Relaxed structures from a DFT study of O on Sb's site at the Sb core of the 90° Shockley partial in GaSb (F-43m)

They can include metastable forms and reference structures, such as a clean host or a free molecule. Learned potentials proposed many of the starting structures, and made any amorphous part.

The defect in the dipole's cell (Ga288OSb287), relaxed in r2SCAN:
576
Lattice="21.2393 -21.3152 0.0118 23.7565 21.3152 -0.032 0 0 17.3492" pbc="T T T"
Sb 22.12 -18.206 0.034
Ga 24.597 -17.307 0.024
Sb 16.97 -14.641 0.025
Sb 24.489 -14.648 0.013
Ga 19.478 -13.75 0.023
Ga 26.957 -13.711 0.002
Sb 11.882 -11.107 0.026
Sb 19.441 -11.087 0.014
Ga 21.949 -10.203 0.005
Sb 21.983 -7.542 0.003
Ga 9.305 -6.628 0.024
Ga 16.981 -6.645 0
Sb 9.213 -3.96 0.027
Ga 4.144 -3.108 0.033
Ga 19.658 -3.102 -0.006
Ga 34.383 -2.822 0.031
Sb 20.025 -0.454 -0.005
Sb 22.868 3.106 -0.011
Sb 38.363 3.076 0.033
Sb 15.524 3.239 -0.004
Ga 25.397 4.004 -0.011
Ga 40.856 4.017 0.011
Ga 18 4.069 -0.006
Sb 33.113 6.574 0.018
Sb 18.066 6.705 0
Sb 25.51 6.663 -0.007
Ga 28.037 7.532 0
Ga 35.634 7.51 0.005
Ga 20.553 7.575 -0.008
Sb 20.571 10.223 0.003
Sb 28.069 10.199 0.001
Ga 15.591 11.096 0.02
Ga 23.061 11.113 -0.005
Ga 30.59 11.076 0.017
Sb 23.016 13.77 0.002
Sb 30.559 13.752 0.004
Ga 18.021 14.63 0.019
Ga 25.512 14.653 -0.001
Sb 25.401 17.312 0.002
Ga 20.363 18.199 0.026
Sb 39.15 -4.04 0.058
Sb 3.762 -0.451 0.115
Sb 41.243 -0.462 0.062
Ga 1.217 0.448 0.062
Ga 8.598 0.43 0.088
Ga 38.696 0.422 0.124
Ga 33.102 3.878 0.06
Sb 15.547 13.745 0.066
Ga 14.954 0.678 0.335
Ga 12.664 0.664 1.339
Ga 34.351 0.047 1.733
Sb 13.229 -3.863 2.007
Sb 31.518 -0.574 2.037
Sb 11.882 3.157 2.024
Sb 30.629 -11.081 2.133
Ga 33.127 -10.252 2.144
Sb 33.099 -7.621 2.14
Ga 28.22 -6.666 2.144
Ga 13.172 -6.554 2.099
Sb 28.331 -4.015 2.136
Ga 30.831 -3.152 2.137
Ga 15.858 -3.044 2.14
Sb 23.763 -0.442 2.14
Ga 26.328 0.445 2.074
Sb 34.428 2.821 2.138
Sb 26.663 3.096 2.138
Ga 29.245 3.937 2.141
Ga 7.035 4.059 2.127
Ga 14.293 4.154 2.128
Ga 9.42 7.603 2.093
Sb 18.385 -18.189 2.209
Ga 20.874 -17.293 2.203
Sb 20.75 -14.639 2.188
Sb 28.191 -14.615 2.153
Ga 15.665 -13.788 2.194
Ga 23.243 -13.753 2.178
Sb 15.655 -11.101 2.178
Sb 23.201 -11.096 2.17
Ga 10.626 -10.176 2.199
Ga 18.176 -10.202 2.185
Ga 25.692 -10.198 2.165
Sb 10.635 -7.475 2.187
Sb 18.213 -7.529 2.187
Sb 25.723 -7.546 2.158
Ga 20.741 -6.651 2.173
Ga 35.511 -6.601 2.197
Sb 5.453 -3.976 2.209
Sb 20.871 -3.986 2.177
Ga 23.401 -3.089 2.155
Ga 37.909 -3.091 2.213
Ga 7.962 -3.027 2.239
Sb 37.277 -0.506 2.199
Sb 16.417 -0.427 2.24
Ga 18.911 0.454 2.193
Ga 42.488 0.471 2.188
Sb 4.597 3.102 2.183
Sb 19.155 3.112 2.164
Ga 36.966 3.878 2.169
Ga 21.654 4.005 2.159
Sb 29.314 6.616 2.155
Sb 36.901 6.579 2.17
Sb 21.767 6.663 2.161
Sb 14.352 6.766 2.162
Ga 31.865 7.463 2.206
Ga 16.842 7.588 2.166
Ga 24.269 7.561 2.16
Sb 16.841 10.227 2.177
Sb 24.306 10.222 2.166
Sb 31.879 10.169 2.182
Ga 19.324 11.106 2.169
Ga 26.815 11.107 2.167
Sb 19.276 13.753 2.178
Sb 26.786 13.773 2.17
Ga 21.754 14.646 2.172
Ga 29.298 14.671 2.175
Sb 21.637 17.3 2.176
Ga 24.11 18.195 2.167
Sb 23.757 20.854 2.183
Sb 35.43 -3.918 2.262
Ga 5.075 0.455 2.266
Sb 7.668 -0.362 2.423
Sb 12.67 -0.377 3.873
Ga 30.108 0.367 4.134
Ga 12.077 -2.976 4.229
Sb 27.538 -0.465 4.225
Ga 10.678 4.111 4.223
Sb 10.657 6.743 4.247
Sb 24.48 -14.653 4.348
Ga 26.959 -13.763 4.337
Sb 19.45 -11.092 4.347
Sb 26.909 -11.116 4.33
Ga 14.392 -10.165 4.337
Ga 21.957 -10.208 4.339
Ga 29.391 -10.24 4.311
Sb 29.388 -7.608 4.317
Sb 14.409 -7.468 4.308
Sb 21.995 -7.547 4.333
Ga 31.885 -6.818 4.322
Ga 24.5 -6.649 4.323
Sb 31.909 -4.208 4.304
Sb 24.63 -3.992 4.312
Sb 39.171 -4.024 4.35
Ga 19.623 -3.078 4.34
Ga 27.141 -3.101 4.295
Sb 41.237 -0.447 4.315
Ga 22.56 0.455 4.34
Ga 38.671 0.453 4.26
Sb 30.506 3.006 4.31
Sb 15.442 3.107 4.272
Sb 22.883 3.108 4.321
Sb 38.331 3.104 4.346
Sb 8.208 3.228 4.329
Ga 17.927 3.998 4.324
Ga 25.415 4 4.305
Ga 40.84 4.015 4.337
Sb 18.034 6.656 4.329
Sb 25.525 6.666 4.318
Ga 20.526 7.543 4.326
Ga 28.054 7.544 4.314
Ga 35.633 7.489 4.341
Ga 13.13 7.618 4.325
Sb 13.113 10.244 4.324
Sb 20.556 10.197 4.33
Sb 28.095 10.221 4.326
Ga 15.592 11.126 4.324
Ga 23.046 11.096 4.334
Ga 30.621 11.123 4.336
Sb 15.546 13.773 4.326
Sb 23.005 13.754 4.338
Sb 30.623 13.817 4.335
Ga 18.024 14.644 4.337
Ga 25.499 14.639 4.336
Sb 25.378 17.298 4.337
Ga 20.38 18.216 4.332
Sb 22.125 -18.203 4.371
Ga 24.603 -17.305 4.364
Sb 16.978 -14.641 4.359
Ga 19.485 -13.753 4.355
Sb 11.883 -11.121 4.361
Ga 16.955 -6.606 4.353
Ga 9.388 -6.508 4.364
Sb 17.049 -3.932 4.36
Sb 9.411 -3.794 4.368
Ga 4.112 -3.123 4.366
Sb 3.747 -0.461 4.369
Sb 20.003 -0.43 4.413
Ga 15.157 0.433 4.388
Ga 1.234 0.456 4.357
Ga 33.162 3.69 4.381
Sb 33.142 6.459 4.353
Ga 34.272 -3.13 4.552
Ga 8.783 0.658 4.695
Sb 33.808 -0.544 4.989
Ga 11.069 0.648 5.698
Sb 31.225 -0.681 6.276
Ga 26.348 0.458 6.413
Sb 11.825 3.14 6.37
Ga 29.22 3.966 6.449
Ga 9.428 7.578 6.437
Sb 18.359 -18.2 6.544
Ga 20.855 -17.307 6.539
Sb 20.739 -14.649 6.529
Sb 28.186 -14.613 6.522
Ga 23.234 -13.766 6.521
Ga 15.703 -13.744 6.524
Sb 15.675 -11.072 6.503
Sb 23.189 -11.108 6.512
Sb 30.63 -11.1 6.477
Ga 10.625 -10.183 6.526
Ga 18.195 -10.194 6.512
Ga 25.679 -10.216 6.497
Ga 33.116 -10.24 6.509
Sb 25.698 -7.566 6.496
Sb 33.112 -7.616 6.512
Sb 10.633 -7.482 6.529
Sb 18.231 -7.529 6.502
Ga 20.755 -6.651 6.498
Ga 28.191 -6.703 6.486
Ga 13.167 -6.557 6.497
Sb 28.265 -4.061 6.48
Sb 5.426 -4.012 6.524
Sb 20.888 -3.991 6.49
Sb 13.215 -3.862 6.484
Ga 30.758 -3.269 6.452
Ga 7.922 -3.054 6.517
Ga 23.42 -3.093 6.479
Ga 37.964 -3.144 6.531
Sb 37.702 -0.484 6.509
Sb 23.811 -0.449 6.475
Ga 42.493 0.46 6.48
Sb 4.592 3.112 6.524
Sb 19.13 3.106 6.498
Sb 26.656 3.108 6.471
Ga 14.309 4.013 6.455
Ga 21.646 3.993 6.484
Ga 37.048 3.98 6.543
Ga 7.043 4.066 6.526
Sb 29.306 6.636 6.481
Sb 36.954 6.649 6.515
Sb 14.33 6.665 6.472
Sb 21.761 6.656 6.493
Ga 24.268 7.545 6.487
Ga 31.858 7.469 6.488
Ga 16.809 7.564 6.486
Sb 16.822 10.215 6.491
Sb 24.301 10.207 6.498
Sb 31.876 10.171 6.496
Ga 19.315 11.082 6.493
Ga 26.811 11.087 6.495
Sb 19.274 13.729 6.49
Sb 26.774 13.752 6.501
Ga 21.748 14.649 6.502
Ga 29.284 14.639 6.5
Sb 21.636 17.306 6.502
Ga 24.113 18.203 6.505
Sb 23.796 20.868 6.504
Ga 35.592 -6.762 6.557
Sb 35.561 -4.14 6.601
Ga 15.81 -3.004 6.551
Sb 7.329 -0.436 6.623
Ga 4.845 0.448 6.578
Ga 18.685 0.461 6.571
Sb 34.555 2.998 6.642
Sb 16.081 -0.342 6.733
Ga 35.234 0.402 6.96
Sb 11.064 -0.413 8.213
Ga 30.139 0.435 8.502
Ga 29.408 -10.21 8.645
Sb 14.444 -7.516 8.644
Ga 27.126 -3.097 8.643
Ga 11.711 -3.008 8.558
Sb 27.558 -0.457 8.57
Ga 38.895 0.428 8.649
Ga 22.56 0.458 8.62
Sb 30.488 3.076 8.618
Ga 25.406 3.999 8.641
Ga 10.691 4.085 8.558
Sb 10.646 6.712 8.604
Ga 13.132 7.558 8.64
Sb 13.123 10.185 8.644
Sb 22.113 -18.209 8.712
Ga 24.592 -17.313 8.702
Sb 24.483 -14.654 8.69
Sb 16.971 -14.639 8.701
Ga 19.479 -13.75 8.699
Ga 26.951 -13.721 8.678
Sb 11.883 -11.105 8.703
Sb 19.441 -11.086 8.689
Sb 26.915 -11.079 8.67
Ga 14.404 -10.196 8.676
Ga 21.95 -10.204 8.68
Sb 29.424 -7.566 8.654
Sb 21.981 -7.542 8.676
Ga 24.489 -6.653 8.665
Ga 31.917 -6.706 8.674
Ga 9.303 -6.631 8.698
Ga 16.982 -6.643 8.674
Sb 31.966 -4.061 8.667
Sb 39.2 -4.095 8.672
Sb 9.209 -3.962 8.703
Sb 17.108 -3.98 8.664
Sb 24.613 -3.991 8.659
Ga 4.141 -3.112 8.707
Ga 19.659 -3.099 8.661
Sb 20.034 -0.451 8.656
Sb 41.381 -0.466 8.687
Sb 8.27 3.106 8.665
Sb 22.873 3.109 8.653
Sb 38.352 3.059 8.709
Sb 15.523 3.24 8.667
Ga 33.09 3.898 8.716
Ga 40.843 4.016 8.695
Ga 17.997 4.08 8.662
Sb 33.107 6.587 8.687
Sb 18.058 6.72 8.663
Sb 25.514 6.66 8.658
Ga 28.043 7.527 8.656
Ga 35.634 7.513 8.678
Ga 20.551 7.576 8.662
Sb 20.565 10.225 8.669
Sb 28.07 10.194 8.668
Ga 15.607 11.058 8.682
Ga 23.058 11.111 8.666
Ga 30.598 11.055 8.676
Sb 15.576 13.689 8.714
Sb 30.561 13.738 8.673
Sb 23.011 13.768 8.672
Ga 18.048 14.583 8.668
Ga 25.508 14.65 8.672
Sb 25.397 17.31 8.674
Ga 20.396 18.184 8.684
Ga 34.465 -3.266 8.826
Sb 3.759 -0.454 8.797
Ga 1.215 0.445 8.751
Ga 8.591 0.426 8.766
Ga 14.956 0.678 9.008
Sb 34.999 -0.705 9.383
Ga 12.665 0.662 10.014
Sb 13.23 -3.862 10.681
Sb 37.6 -0.664 10.685
Ga 26.278 0.459 10.736
Sb 11.883 3.154 10.698
Sb 28.185 -14.627 10.828
Sb 23.194 -11.102 10.846
Sb 30.621 -11.105 10.809
Ga 33.122 -10.293 10.821
Ga 25.683 -10.206 10.841
Sb 33.108 -7.672 10.821
Sb 25.708 -7.553 10.833
Ga 20.734 -6.655 10.846
Ga 28.202 -6.676 10.818
Ga 13.173 -6.554 10.775
Sb 20.861 -3.989 10.847
Sb 28.297 -4.021 10.813
Ga 30.795 -3.167 10.834
Ga 23.388 -3.092 10.822
Ga 15.862 -3.042 10.813
Sb 31.086 -0.506 10.759
Sb 23.73 -0.441 10.807
Sb 19.156 3.12 10.833
Sb 26.646 3.103 10.81
Ga 7.032 4.049 10.802
Ga 21.659 4.006 10.829
Ga 29.22 3.958 10.812
Ga 14.295 4.151 10.802
Sb 29.303 6.631 10.829
Sb 36.883 6.557 10.846
Sb 21.766 6.666 10.833
Sb 14.353 6.761 10.836
Ga 9.415 7.584 10.768
Ga 16.845 7.583 10.845
Ga 24.272 7.556 10.83
Sb 24.303 10.219 10.839
Ga 19.328 11.094 10.845
Ga 26.814 11.101 10.838
Sb 26.781 13.769 10.844
Ga 21.756 14.639 10.85
Ga 29.295 14.662 10.845
Ga 24.114 18.191 10.847
Sb 18.376 -18.199 10.889
Ga 20.868 -17.3 10.882
Sb 20.743 -14.646 10.865
Ga 15.651 -13.802 10.869
Ga 23.237 -13.76 10.855
Sb 15.648 -11.111 10.855
Ga 10.625 -10.176 10.876
Ga 18.17 -10.21 10.859
Sb 10.635 -7.475 10.863
Sb 18.208 -7.534 10.861
Ga 35.584 -6.83 10.929
Sb 5.448 -3.982 10.884
Ga 37.997 -3.276 10.865
Ga 7.957 -3.03 10.915
Sb 16.426 -0.424 10.91
Ga 18.923 0.458 10.86
Ga 42.477 0.462 10.889
Sb 4.593 3.096 10.858
Ga 36.934 3.845 10.863
Ga 31.855 7.468 10.883
Sb 16.843 10.218 10.861
Sb 31.876 10.171 10.859
Sb 19.281 13.738 10.853
Sb 21.643 17.292 10.852
Sb 23.75 20.849 10.879
Sb 35.558 -4.212 11.002
Ga 5.064 0.449 10.95
Sb 34.286 3.008 10.956
Sb 7.659 -0.365 11.102
Ga 33.525 0.452 11.221
Sb 12.677 -0.377 12.547
Ga 12.08 -2.975 12.903
Sb 27.375 -0.457 12.949
Ga 29.858 0.443 12.876
Sb 15.446 3.107 12.947
Ga 10.678 4.105 12.898
Sb 10.656 6.735 12.924
Sb 22.124 -18.21 13.048
Ga 24.601 -17.311 13.039
Sb 16.958 -14.664 13.034
Sb 24.474 -14.661 13.024
Ga 19.47 -13.77 13.031
Ga 26.954 -13.773 13.012
Sb 11.88 -11.126 13.039
Sb 19.438 -11.106 13.022
Sb 26.898 -11.128 13.005
Ga 29.38 -10.261 12.983
Ga 14.388 -10.17 13.014
Ga 21.946 -10.219 13.014
Sb 21.981 -7.557 13.008
Sb 29.366 -7.632 12.986
Sb 14.408 -7.472 12.983
Ga 31.865 -6.866 12.982
Ga 24.482 -6.658 12.998
Ga 16.954 -6.609 13.028
Ga 9.388 -6.507 13.039
Sb 31.861 -4.257 12.976
Sb 24.596 -4.001 12.987
Sb 17.048 -3.933 13.035
Sb 9.412 -3.793 13.041
Ga 4.107 -3.127 13.045
Ga 19.623 -3.078 13.016
Ga 27.098 -3.11 12.971
Sb 41.165 -0.468 12.999
Ga 38.564 0.427 13.007
Ga 22.559 0.456 13.026
Sb 30.434 3.048 13.014
Sb 22.879 3.109 12.998
Sb 38.296 3.078 13.034
Sb 8.208 3.223 13.004
Ga 17.932 3.997 13.001
Ga 25.41 4 12.987
Ga 40.823 3.99 13.015
Sb 18.036 6.655 13.011
Sb 25.522 6.666 12.997
Ga 20.528 7.544 13.005
Ga 28.05 7.545 12.999
Ga 35.623 7.483 13.026
Ga 13.13 7.601 13.004
Sb 13.117 10.223 13.004
Sb 20.553 10.2 13.016
Sb 28.091 10.222 13.004
Ga 15.608 11.066 13.045
Ga 23.045 11.094 13.012
Ga 30.616 11.127 13.013
Sb 23.001 13.753 13.021
Sb 30.621 13.82 13.009
Ga 18.043 14.599 13.034
Ga 25.496 14.637 13.014
Sb 25.372 17.296 13.021
Ga 20.397 18.203 13.019
Sb 39.209 -4.075 13.057
Ga 34.272 -3.312 13.135
Sb 3.732 -0.466 13.057
Sb 20.002 -0.43 13.089
Ga 1.21 0.447 13.057
Ga 15.166 0.434 13.061
Sb 33.101 6.533 13.091
Sb 15.578 13.698 13.093
Ga 33.072 3.813 13.178
Ga 8.787 0.654 13.369
Sb 33.748 -0.736 13.628
Ga 11.074 0.646 14.37
Sb 31.13 -0.69 14.882
Sb 11.826 3.138 15.047
Sb 28.224 -4.074 15.145
Ga 30.707 -3.286 15.111
Ga 14.311 4.01 15.133
Ga 9.428 7.578 15.112
Sb 18.357 -18.208 15.217
Ga 20.855 -17.314 15.211
Sb 20.733 -14.656 15.203
Sb 28.187 -14.613 15.196
Ga 15.674 -13.78 15.2
Ga 23.229 -13.772 15.195
Sb 15.66 -11.098 15.177
Sb 23.183 -11.114 15.187
Sb 30.63 -11.099 15.151
Ga 10.624 -10.178 15.203
Ga 18.181 -10.21 15.187
Ga 25.672 -10.223 15.171
Ga 33.118 -10.246 15.182
Sb 25.686 -7.574 15.169
Sb 33.104 -7.621 15.179
Sb 10.634 -7.479 15.203
Sb 18.223 -7.542 15.178
Ga 20.747 -6.658 15.176
Ga 28.177 -6.714 15.155
Ga 13.168 -6.556 15.172
Sb 5.428 -4.011 15.2
Sb 20.879 -3.997 15.169
Sb 13.218 -3.862 15.159
Ga 37.969 -3.173 15.211
Ga 7.924 -3.054 15.191
Ga 23.409 -3.099 15.167
Ga 15.813 -3.003 15.227
Sb 23.78 -0.452 15.185
Ga 42.398 0.442 15.195
Ga 26.304 0.466 15.17
Sb 4.596 3.112 15.198
Sb 19.132 3.102 15.176
Sb 26.634 3.113 15.169
Ga 36.979 3.902 15.238
Ga 21.646 3.991 15.165
Ga 29.191 3.976 15.174
Ga 7.046 4.066 15.2
Sb 29.293 6.646 15.179
Sb 36.92 6.592 15.192
Sb 14.332 6.661 15.154
Sb 21.761 6.654 15.172
Ga 16.815 7.547 15.181
Ga 24.268 7.544 15.168
Ga 31.831 7.517 15.212
Sb 16.832 10.194 15.208
Sb 24.302 10.207 15.176
Sb 31.865 10.204 15.191
Ga 19.316 11.085 15.188
Ga 26.811 11.088 15.175
Sb 19.273 13.736 15.206
Sb 26.775 13.752 15.178
Ga 29.283 14.641 15.175
Ga 21.746 14.652 15.189
Sb 21.628 17.312 15.202
Ga 24.106 18.206 15.193
Sb 23.737 20.865 15.197
Ga 35.561 -6.719 15.264
Sb 35.528 -4.063 15.305
Sb 37.594 -0.536 15.278
Sb 7.334 -0.436 15.298
Ga 4.852 0.449 15.25
Ga 18.687 0.458 15.25
Sb 16.082 -0.342 15.41
Sb 34.49 2.845 15.365
Ga 35.052 0.13 15.739
Sb 11.069 -0.413 16.884
Ga 11.714 -3.008 17.232
Ga 10.692 4.09 17.233
Sb 26.925 -11.067 17.342
Ga 14.403 -10.199 17.349
Ga 29.418 -10.187 17.316
Sb 14.444 -7.518 17.318
Sb 29.437 -7.539 17.32
Ga 24.492 -6.652 17.343
Ga 31.932 -6.662 17.327
Sb 17.107 -3.982 17.342
Sb 24.618 -3.991 17.34
Sb 31.985 -4.002 17.294
Ga 27.132 -3.095 17.329
O 34.487 -0.85 17.319
Sb 27.626 -0.466 17.267
Ga 30.268 0.375 17.253
Ga 22.545 0.457 17.326
Sb 30.507 3.043 17.303
Sb 8.272 3.109 17.339
Sb 10.648 6.719 17.28
Ga 13.133 7.567 17.317
Sb 13.12 10.196 17.323
